DFT results

When CaCd2Sb2 [P-3m1] (at 2 GPa) is calculated with r2SCAN, the ΔV/V0 is -4.056 %.

When rutile-type magnesium hydride (external pressure of 4.5 GPa) is calculated with r2SCAN, the ΔV/V0 is -7.188 %.

We ran r2SCAN on RaSnF6 (radium tin fluoride) [R-3, rhombohedral] (external pressure of 12 GPa) and found that its ΔV/V0 is -15.90 %.

When Sc2RuNi [P4/mmm] (at 5 GPa) is calculated with r2SCAN, the ΔV/V0 is -3.465 %.

We ran r2SCAN on SrBi2O6 (strontium bismuth oxide) [P-31m, trigonal] (external pressure of 9 GPa) and found that its ΔV/V0 is -9.416 %.

When MgHg3ZnTe5 [R3m] (at 4.5 GPa) is calculated with r2SCAN, the ΔV/V0 is -8.530 %.

We ran r2SCAN on wurtzite Si0.5Ge0.5 [P63mc, hexagonal] (external pressure of 6 GPa) and found that its ΔV/V0 is -5.998 %.

When intermetallic FeRh2In [P4/mmm, tetragonal] (external pressure of 9 GPa) is calculated with r2SCAN, the ΔV/V0 is -4.269 %.